According to GAM, ScCu₂Au₂Sn in Imm2 (remark: doubtful: the cell and its end members may not have kept one structure) has a mixing energy relative to ScCu₄Sn and ScAu₄Sn in the F4̄3m structure of -10.20 meV/atom. According to r²SCAN, ScCuAu3Sn in R3m (remark: doubtful: the cell and its end members may not have kept one structure) has a mixing energy relative to ScCu₄Sn and ScAu₄Sn in the F4̄3m structure of -32.42 meV/atom.